Simulation summary

crystal; symmetry; case; theory; remark; E_vac − EF [eV]
MgIn3Sn2; Cmmm; (010) surface, 14.3 Å film; hybrid DFT (HSE06); -; 4.14
ScInAl; -; film with its surfaces parallel to the (11-20) planes, thickness: approx. 14 Å; N12; -; 3.94
Ba2NF(10-10); R-3m; film thickness 8.0 Å; DFT (LDA); -; 0.72
Au5Ag2Al(100); Pbam; film thickness 11.2 Å; DFT (r2SCAN); -; 4.64
Nb3SiN(110); Cmcm; film thickness 9.4 Å; r2SCAN+rVV10+SOC; -; 3.89
SrAgAl2Si(010); Imm2; film thickness 4.4 Å; hybrid DFT (HSE06); -; 3.40
Ti8In(100); I4/mmm; film thickness 17.7 Å; r2SCAN+D3(BJ)-ATM; -; 3.23
VRh3; P63/mmc; (0001) surface, 8.5 Å film; DFT (PBEsol); -; 5.17
Pd2SnP(100); Pnma; film thickness 13.8 Å; r2SCAN+SOC; -; 4.42
TaFeB(10-10); P-62m; film thickness 5.1 Å; DFT (PBEsol); -; 3.91
NbPt3Al2(110); P4/mmm; film thickness 8.0 Å; hybrid DFT (HSE06); -; 4.67
Fe2IrRh6; C2/m; (001) surface, 19.3 Å film; DFT (LDA); -; 5.19
NbAu2(11-20); P6/mmm; film thickness 4.6 Å; DFT (PBEsol); -; 5.12
Ti3Ru4Al; -; film with its surfaces parallel to the (100) planes, ~9 Å thick ({110} of the parent cubic lattice), outermost Al replaced by Ir; DFT (LDA); -; 4.55
TiV2(110); I4/mmm; film thickness 4.3 Å; hybrid DFT (HSE06); -; 4.43
Ti2TaNb8(001); C2/m; film thickness 12.3 Å; r2SCAN+D3(BJ)-ATM; -; 3.68
LaPdNiSb2(100); P4/nmm; film thickness 9.1 Å; DFT (PBEsol); -; 4.09
MnFe4PtNi2(010); Cm; film thickness 5.4 Å; DFT (PBEsol); -; 4.32
Ta4NbC5; -; (001) film, about 9 Å thick, with Hf for the outermost Ta; DFT (PBEsol); -; 3.46
SrMgLaIn; P4mm; (110) surface, 11.1 Å film; hybrid DFT (HSE06); -; 3.09
Y2Sb(101); P4/nmm; film thickness 11.7 Å; hybrid DFT (HSE06); -; 2.81
InSn3Se4(110); P4/mmm; film thickness 14.8 Å; BEEF-vdW; -; 4.32
WInO4(001); P21/c; film thickness 8.0 Å; DFT (r2SCAN); -; 6.23
GaSF; -; I substituting for S in a sheet, 1 in 12; AM05; doubtful; 2.91
BaFeSi3; I4mm; (100) surface, 8.5 Å film; HISS; doubtful; 3.14
Zr3S(010); Cmcm; film thickness 5.0 Å; hybrid DFT (HSE06); -; 3.92
MgZrRhIn; F-43m; (110) surface, 11.6 Å film; DFT (PBEsol); -; 3.92
Pd3Au(100); I4/mmm; film thickness 3.9 Å; v2-sregTM; -; 5.24
Ti5In2Sn; I4/mmm; (100) surface, 4.1 Å film; hybrid DFT (HSE06); -; 4.25
Y6N5F; -; film with its surfaces parallel to the (010) planes, ~10 Å slab cut parallel to the {110} planes of the cubic parent structure; rev-vdW-DF2; -; 3.22
CrSi2-type TaGe2(0001); -; film thickness 4.5 Å; DFT (r2SCAN); doubtful; 4.28
Pt2NiAg(11-20); R-3m; film thickness 6.8 Å; DFT (r2SCAN); -; 4.61